crystal  space group  system  method  remark  result
CdTiO2Te  P4/mmm  -  MACE-MPA-0 (machine-learned potential)  -  lowest Γ-point phonon frequency excluding acoustic modes (imaginary reported as negative) -337.1 cm^-1
LiPdGa2  Fm-3m  -  PET-OMat-S (machine-learned potential)  -  lowest Γ-point phonon frequency excluding acoustic modes (imaginary reported as negative) 132.9 cm^-1
β-Y2Si2O7  C2/m  -  r2SCAN+D3(BJ)  -  lowest Γ-point phonon frequency excluding acoustic modes (imaginary reported as negative) 110.3 cm^-1
C11b niobium disilicide  I4/mmm  +1% biaxial strain parallel to (001), zero out-of-plane strain  DFT-LDA  -  lowest Γ-point phonon frequency excluding acoustic modes (imaginary reported as negative) 254.1 cm^-1
Fe3Pt2Mn3  P-4m2  -  PET-OMat-S (machine-learned potential)  not the ground state  lowest Γ-point phonon frequency excluding acoustic modes (imaginary reported as negative) 91.62 cm^-1
YTaO4  P-4m2  -  SevenNet-0 (machine-learned potential)  -  lowest Γ-point phonon frequency excluding acoustic modes (imaginary reported as negative) -133.8 cm^-1
Mg2PBr  R3m  -  DFT-LDA  -  lowest Γ-point phonon frequency excluding acoustic modes (imaginary reported as negative) 51.67 cm^-1
rubidium zinc fluoride  Pm-3m  with the lattice vectors of RbCdF3  DFT (r2SCAN)  -  lowest Γ-point phonon frequency excluding acoustic modes (imaginary reported as negative) -108.2 cm^-1; mean electronic dielectric constant ε∞ 2.309; orientationally averaged refractive index in the long-wavelength limit 1.520; refractive index difference ne − no 0.000